Computed values

| Formula | Space group | Theory | Result |
|---|---|---|---|
| scandium manganese tin germanide (ScMn6Sn2Ge4) | P6/mmm | r2SCAN | principal EFG component Vzz at the Sc site -1.32 ×10²¹ V/m²; quadrupole asymmetry parameter for scandium 0.00; Sc quadrupolar coupling constant CQ (absolute value) 7.02 MHz; position of the highest-frequency peak in the scandium NQR spectrum 1.50 MHz; principal EFG component Vzz at the Mn site 3.88 ×10²¹ V/m²; quadrupole asymmetry parameter for manganese 0.92 |
| vanadium rhenium silicide (V2ReSi) | Ama2 | r2SCAN | reflectance at 450 nm 59 %; reflectance at 550 nm 59 %; reflectance at 633 nm 60 %; reflectance at 650 nm 60 % |